{"compound": "SrNiAs2", "space_group": "C2/c", "system": "Ge substituting for As (4-fold site), 1 in 16", "method": "HSE06 hybrid DFT", "density of states within about 0.4 eV of the Fermi level [states/eV per atom]": 0.306}
{"compound": "BaPtGa3", "system": "film, in (100) orientation,, thickness ~11 Å, Ge replacing the outermost Ga atoms", "method": "GGA-PBEsol", "density of states within about 0.2 eV of the Fermi level [states/eV per atom]": 0.551}
{"compound": "CoPt2Cu2", "space_group": "R-3m", "method": "GGA-PBEsol", "volume [Å³ per atom]": 12.9}
{"compound": "ordered TaW0.5Mo0.5(110) surface", "space_group": "P4mm", "system": "4.5 Å slab", "method": "EAM (force field)", "surface energy [J/m²]": 2.13}
{"compound": "Ni3AuPb6", "space_group": "C2/m", "method": "GGA-PBEsol", "volume [Å³ per atom]": 22.0}
{"compound": "RaCd2P2", "space_group": "P-3m1", "method": "GGA-PBEsol", "formation energy [eV per atom]": -0.54}
{"compound": "Sc3Ge4", "space_group": "Cmcm", "system": "neutral vacant Sc site (Va_Sc) (7-fold site), Sc-rich limit, 42-atom supercell", "method": "r2SCAN meta-GGA", "formation energy [eV]": 3.42}
{"compound": "AgCu5(110) surface", "space_group": "Amm2", "system": "4.4 Å slab", "method": "GGA-PBEsol", "density of states within about 0.2 eV of the Fermi level [states/eV per atom]": 0.304}